{"formula": "low-density non-crystalline InGaZnO4 (mass density 5.53 g/cm³)", "case": "Ga atom (bonded to 4 O; 3.95 Å from the defect) at interstitial H (charge +1; as a hydroxyl; nearest metals Zn at 2.4 Å, Ga at 2.5 Å, Ga at 2.5 Å, In at 2.6 Å and In at 3.0 Å)", "xc": "DFT-r2SCAN", "remark": "such values missed their lab check; a learned potential made the glass", "C_Q(⁷¹Ga) [MHz]": -18.4, "electric field gradient asymmetry parameter": 0.80}
{"formula": "strontium- and hafnium-codoped wurtzite AlN, with 4.17% and 4.17% of cation sites occupied, respectively", "case": "fully relaxed, single Al44Sr2Hf2N48 SQS", "xc": "r2SCAN+rVV10", "remark": "this method missed its lab check", "εxx^∞ (x ⊥ c)": 4.45, "ε∞ (E ∥ c)": 4.64}
{"formula": "a free-standing (101) film of 3 cation layers cut from tetragonal (P42/nmc) Hf0.5Zr0.5O2", "case": "indexed on a 3.6 × 3.6 × 5.2 Å cell, Hf and Zr in alternate planes, with 4 × (O replaced by 2 F) on each face per 45 Å² cell", "xc": "r2SCAN+rVV10", "remark": "not checked against measurements; the film left that phase as it relaxed, and what it became depends on the search; the phase may yet survive in DFT", "mean bond length of F bound to 1 cation (at the face with the higher vacuum level) [Å]": 1.89, "mean Bader charge of F bound to 1 cation (at the face with the higher vacuum level) [e]": -0.65, "⟨dM–F⟩ for μ_2-F at the higher-E_vac surface [Å]": 2.16, "avg. F Bader charge (bound to 2 cations, higher-E_vac face) [e]": -0.73, "⟨dM–F⟩ for μ_3-F at the higher-E_vac surface [Å]": 2.22, "avg. F Bader charge (bound to 3 cations, higher-E_vac face) [e]": -0.78}
{"formula": "Au", "sg": "Fm-3m", "case": "free-standing 1.17 nm thick (110) film, 8 atomic layers, 300 K, current along [1-10]", "xc": "RPBE on rescaled r2SCAN geometries", "remark": "not checked against measurements", "ballistic Landauer conductance per unit width at μ − EF = -0.2 eV [G₀/nm]": 13.4, "ballistic Landauer conductance per unit width at μ − EF = -0.1 eV [G₀/nm]": 13.5, "ballistic Landauer conductance per unit width at μ − EF = +0.1 eV [G₀/nm]": 14.1, "ballistic Landauer conductance per unit width at μ − EF = +0.2 eV [G₀/nm]": 14.0}
{"formula": "single sodium adatom on suspended monolayer SnS2 (1T polytype) without defects", "case": "at its adsorption site", "xc": "r2SCAN+rVV10", "remark": "this method missed its lab check", "out-of-plane distance from the center plane of the sheet [Å]": 3.30}
{"formula": "T-phase (P4mm) BaTiO3 (001) layer between two grounded Pt (001) contacts", "case": "thickness 16 cation planes, terminated by TiO2 at the lower and BaO at the upper interface, face-centered cubic platinum strained to match the film, abrupt junctions, single domain, P spontaneously reversed to point to the top electrode", "xc": "r2SCAN+rVV10", "remark": "the same calculation in HSE06 missed its lab check", "n-type Schottky barrier with polarisation pointing away from the interface [eV]": 0.42, "electron SBH at the interface on the head side of the polarization vector [eV]": 1.07, "hole Schottky barrier height with polarization pointing away from the interface [eV]": 1.82, "EF − EV at the interface that the polarisation points towards [eV]": 1.17}
{"formula": "the L12 Al3Sc(111) / 3 atomic planes of Ta-terminated rock-salt TaN(111) / L12 Al3Sc(111) junction", "case": "listed from the bottom up, matched at 4:13:4 surface cells, strained by up to 2.1%, each crystal's close-packed rows turned from the last one's by 14° then 14°, the two leads aligned", "xc": "PBEsol + Landauer transport", "remark": "the same calculation in r2SCAN missed its lab check on sharp joins of pure metals; an idealized interface", "RA product [fΩ m²]": 2.36, "average reflection probability R [%]": 55.9, "Landauer conductance per unit area [×10¹⁵ S/m²]": 0.2368}
{"formula": "p(2×2) asymmetric-dimer reconstruction of clean Si(100)", "case": "surface Si atom (bonded to 3 Si, and to N of the adsorbate; 0.4 Å below the adsorbate-free surface's top heavy atom) beside intact adsorbed HNMe2, surface concentration Γ = 0.85 nm⁻²", "xc": "r2SCAN+rVV10", "smallest bond length d(Si–Si) [Å]": 2.36, "maximum Si–Si bond length [Å]": 2.41, "length of the Si-N bond to the adsorbed species [Å]": 1.94}
{"formula": "hydrogenated a-SiC containing 42 atom % H (Si40C44H60 supercell)", "case": "one Ne atom, bottleneck in one glass cell, ring composition 12 Si + 12 C, center-to-nearest-atom distance 1.52 Å in the unperturbed host, shortest contact r(Ne···H) = 1.95 Å", "xc": "r2SCAN+rVV10", "remark": "not checked against measurements; the glass is a bond-switching model", "permeation barrier (highest point on the lowest-barrier path through the glass, relative to the free gas) [eV]": 0.98, "overall diffusion barrier along the optimal minimum-energy path (MEP) through the glass, referenced to the lowest-energy site [eV]": 1.02, "zero-point energy (ZPE) correction to the energy barrier for permeation [eV]": 0.03}
{"formula": "SiCl2F2 adsorbed on Si-terminated MnP-type RhSi(011) (axes b < a < c)", "xc": "optB88-vdW//rev-vdW-DF2", "remark": "the same calculation in rev-vdW-DF2 missed its lab check on binding energies", "harmonic free energy of adsorption at 10 Pa and 200 °C [eV]": 0.72, "harmonic free energy of adsorption at 10 Pa and 300 °C [eV]": 0.95, "harmonic free energy of adsorption at 10 Pa and 400 °C [eV]": 1.19}
{"formula": "alpha-cristobalite SiO2 (101) surface, single silanol coverage 4.9 /nm²", "case": "reaction O-TaCl4* + GeH4 → O-TaHCl3* + GeH3Cl (ligand swap with a co-reactant; following O-H* + TaCl5 → O-TaCl4* + HCl; the grafted Ta is bonded to one O and one OH of the surface), lateral cell area of 1.63 nm²", "xc": "transition-state theory on HSE06-D3(BJ)//r2SCAN+rVV10", "remark": "not checked against measurements; the products lie above the transition state", "log10[k(300 °C)/s⁻¹], starting from the adsorbed state": 2.8, "log10[k(400 °C)/s⁻¹], starting from the adsorbed state": 4.1}
{"formula": "bare Cu(111)", "case": "reaction Cl* + SiMe3* → SiMe3Cl (ligand's removal by a reducing agent's fragment; following SiMe3Cl → SiMe3* + Cl*; the grafted Si is bonded to three Cu of the surface), 0.88 nm² cell", "xc": "rev-vdW-DF2//r2SCAN+rVV10", "remark": "not checked against measurements", "reaction energy to the separated products [eV]": 0.59, "energy change of reaction up to the adsorbed products [eV]": 0.17, "desorption energy E_des (gaseous product) [eV]": 0.41}
{"formula": "gas-phase DEA channel HfF3(OH) + e⁻ → HfF3 + OH⁻", "xc": "ωB97M-V//ωB97X-D3(BJ)", "remark": "not checked against measurements", "thermochemical threshold Eth(0 K) [eV]": 4.10}
{"formula": "amorphous 5:1:6 indium-gallium-zinc oxide", "case": "O atom (neighbours Zn at 1.96 Å (which has 3 O), Zn at 1.97 Å (4 O), In at 2.11 Å (5 O), In at 2.16 Å (5 O); 2.71 Å from the defect) at an O vacancy (charge 0; the missing O was bonded to 2 In and 2 Zn; nearest metals Zn at 1.7 Å, In at 1.8 Å, In at 2.0 Å, Zn at 2.4 Å and Zn at 3.1 Å)", "xc": "DFT-r2SCAN", "remark": "such values missed their lab check; a learned potential made the glass", "¹⁷O NMR quadrupolar coupling parameter C_Q [MHz]": 1.92, "electric field gradient asymmetry parameter": 0.67}
{"formula": "Σ9 (552)/(-1-12)[1-10] asymmetric tilt grain boundary in bcc Nb", "xc": "LAK + Landauer transport", "remark": "the same calculation in r2SCAN missed its lab check", "RA product [fΩ m²]": 0.574, "mean electron reflection probability for incidence from the (552) grain [%]": 51.2, "mean electron reflection probability for incidence from the (-1-12) grain [%]": 51.8, "Landauer conductance per unit area [×10¹⁵ S/m²]": 0.8970}
{"formula": "2H-WSe2", "case": "interstitial titanium atom (Ti_i), Δμi = 0 for all elements, relative to the elemental phases", "xc": "r2SCAN+rVV10 with HSE06 band edges", "remark": "a lower state may be missing; not checked against measurements", "formation energy for EF in the middle of the band gap [eV]": 1.78, "preferred defect charge q with the electron chemical potential at mid-gap [e]": 2}
{"formula": "isolated system of one neutral cadmium atom and one neutral tellurium atom", "case": "lowest potential curve found, separated-atom asymptote set to zero", "xc": "scalar-relativistic PBE0", "remark": "not checked against measurements", "potential energy of interaction with the atoms 2.4 Å apart [eV]": -0.610, "potential energy of interaction with the atoms 2.6 Å apart [eV]": -0.712}
{"formula": "the aqueous cleavage of the Si-Ge bond of Si(GeH3)3-GeH3 (a cluster model of SiGe) by OH⁻", "case": "3 further explicit waters, etchant at 1 mol/L, associative path", "xc": "r2SCAN-D4/SMD//B3LYP-D4", "remark": "this method missed its lab check; the change with temperature is unreliable; ωB97M-V's barriers for Ge and SiGe are far above those from measured etch rates", "per-bond log10 TST rate (rate in s⁻¹) for 1 M etchant at T = 80 °C": 2.2}
{"formula": "monoclinic ZrO2", "sg": "P21/c", "case": "Si on Zr's site, charge -1, spin 1/2, about C1 symmetry, nucleus: O with 1 Si at 1.69 Å and 2 Zr at 2.15 to 2.16 Å, 1.69 Å from the atom with the most spin", "xc": "DFT-HSE06", "local p-channel spin population (PAW-sphere projection) [electrons]": 0.035}
{"formula": "amorphous 4:1:1 indium-gallium-zinc oxide", "case": "In atom (neighbours O at 2.07, 2.12, 2.21, 2.21, 2.25 and 2.37 Å; nearest metal Ga at 3.08 Å; 3.73 Å from the defect) at an O vacancy holding one H (charge 0; as H on metal; the missing O was bonded to 2 In, 1 Ga and 1 Zn; nearest metals Zn at 2.0 Å, In at 2.3 Å, In at 2.3 Å, Ga at 2.3 Å and Ga at 3.3 Å)", "xc": "DFT-r2SCAN", "remark": "a learned potential made the glass; it may ionize in a larger cell; this form is never the stable one in HSE06", "s-channel spin population in the atom's projector augmented-wave sphere [electrons]": 0.003, "l = 1 projected spin population in the atom's PAW augmentation sphere [electrons]": 0.000, "d spin density integrated over the atom's PAW sphere [electrons]": 0.000}
{"formula": "TiN(100) (clean surface)", "case": "reaction [C5H4N]* + MoCl5 → Cl* + [C5H4N]MoCl4* at a full inhibitor layer of pyridine (bound by pyridine → C5H4N* + ½ H2; 4.5 per nm²), 1.78 nm² surface unit cell, gas-phase pressure of 10 Pa", "xc": "transition-state theory on r2SCAN+rVV10", "remark": "not checked against measurements; a structure isn't fully relaxed; each molecule is taken to wait as the bound ion; from a constrained structure, not a true saddle; its electronic state is in doubt; the adsorbed precursor is ionized, so this holds only at about one per cell; the final products' energy is unknown; with estimated vibrations", "base-10 logarithm of the per-site net rate in s⁻¹ at 250 °C, assuming no competing reactions": -24.3, "base-10 logarithm of the per-site net rate in s⁻¹ at 400 °C, assuming no competing reactions": -16.4, "base-10 logarithm of the per-site net rate in s⁻¹ at 550 °C, assuming no competing reactions": -11.3}
{"formula": "pristine Mo(110)", "case": "C atom (in C8H10O2Ru; bonded to 3 H and C; one of 2 alike) of the adsorbed product of the step Ru(dmbd)(CO)3 → Ru(dmbd)(CO)2* + CO* (dmbd = 2,3-dimethylbutadiene), surface concentration Γ = 0.89 nm⁻²", "xc": "PBEsol ΔSCF on r2SCAN+rVV10 geometries", "remark": "not checked against measurements; the product may have lower forms; a charge-transfer final state, so the main line may lie higher", "core-level C 1s binding-energy shift (relative to C bonded to 3 H and C in gaseous Ru(dmbd)(CO)3, after adding the adsorbate-free surface's work function) [eV]": -1.35}
{"formula": "gas-phase abstraction CuI + H → Cu + HI", "xc": "ωB97X-D3(BJ)", "length of the reacting Cu–I bond in the first reactant [Å]": 2.37, "Mayer bond order (MBO) of the reactive Cu–I bond in the first reactant": 1.04, "Hirshfeld partial charge on the Cu atom of the first reactant [e]": 0.36}
{"formula": "Cl substituting for Al at the metastable form of the coincidence interface of IrAl(110) with O-terminated α-quartz SiO2(0001)", "case": "substituting for Al 0.3 Å from the interface plane, towards the SiO2, one solute atom per 1.27 nm², matched at 10:6 surface cells, rotated by 0°, SiO2 strained by 1.4% and -0.6%", "xc": "DFT-r2SCAN", "remark": "not checked against measurements; an idealized interface, with no sites tried inside the SiO2; the partner has distorted; the clean interface may be only metastable; the host has moments that may be an artifact; the solute relaxes over 1 Å off that site", "segregation energy from substitutional solution in the IrAl bulk (negative when the solute is bound) [eV]": -3.31}
{"formula": "β-Si3N4", "case": "platinum dopant on a silicon site (Pt_Si), charge -3, spin 1/2, about C1 symmetry, nucleus: N with 2 Si at 1.66 to 1.67 Å and 1 Pt at 2.16 Å, 2.16 Å from the atom with the most spin", "xc": "DFT-HSE06", "local p-channel spin population (PAW-sphere projection) [electrons]": 0.118}
{"formula": "zinc blende Ga0.75Sc0.25N with In on 4.17% of the cation sites", "case": "stress-free, one quasi-random Ga34Sc12In2N48 cell", "xc": "DFT-r2SCAN", "remark": "not checked against measurements", "E − Ewz [meV per formula unit]": 53.5}
{"formula": "the reaction CH3CH(CH3)OH* → CH3CH(CH3)O* + H* on Al-terminated Al3Ti(110)", "xc": "optB88-vdW//rev-vdW-DF2", "remark": "not checked against measurements", "surface reaction energy ΔE, each adsorbate in its own cell [eV]": -0.94}
{"formula": "freestanding (111)-oriented film of R3-phase HfO2 (5 cation layers thick)", "case": "indexed on a 5.1 × 5.1 × 5.1 Å cell, with 4 H2O taken up on each face per 44 Å² cell, faces named by its polarization as cut", "xc": "r2SCAN+rVV10", "remark": "not checked against measurements", "parent bulk phase energy with the monoclinic (P21/c) bulk set to zero [meV per cation]": 189.1}
{"formula": "near-interface O vacancy in SiO2/Si(001)", "case": "0.0 Å into the Si from interface 1, total charge 0, reaction: Si-Si + HF → Si-F + H-Si", "xc": "RPBE + transition-state theory with a kT/h prefactor", "remark": "one path at one site in one model; an end point may not be fully relaxed; more than one step, with one saddle converged; the path dips below its start; the reactants have a lower arrangement; not checked against measurements", "base-10 logarithm of the zero-point-corrected forward rate in s⁻¹ at 125 °C": -4.1, "base-10 logarithm of the zero-point-corrected forward rate in s⁻¹ at 400 °C": 3.1}
{"formula": "near-interfacial V_O defect with one N atom added, a-Al2O3 on a-InGa3Zn2O8", "case": "4.9 Å deep in a-InGa3Zn2O8, measured from interface 1", "xc": "DFT-r2SCAN", "remark": "one site in one model; a lower structure may be missing; includes a wider rearrangement of the stack; not checked against measurements", "reaction energy of passivation with N2 as the atomic reservoir, EF at midgap of amorphous InGa3Zn2O8 (negative if exothermic) [eV]": 2.23, "ΔE of the reaction defect + NH3 → passivated defect + 3/2 H2 at EF = midgap of amorphous InGa3Zn2O8 (ΔE < 0 exothermic) [eV]": 3.22}
{"formula": "missing oxygen atom in amorphous In-Ga-Zn oxide with In, Ga and Zn in the atomic ratio 3:1:1", "case": "168-atom model no. 2, EF = E_CBM, chemical potential from ½O2", "xc": "HSE06 (relaxed in HSE06)", "remark": "a learned potential made the glass; not checked against measurements", "formation plus migration energy for long-range diffusion, from the lowest-energy site, charge state +2 [eV]": 2.69}
{"formula": "NbN", "sg": "P-6m2, #187", "case": "ruthenium diffusion via vacancies, occupying the Nb lattice site, associated with a missing Nb atom", "xc": "PBEsol on r2SCAN geometries", "remark": "not checked against measurements", "vacancy–solute binding energy, positive for attraction [eV]": 1.05}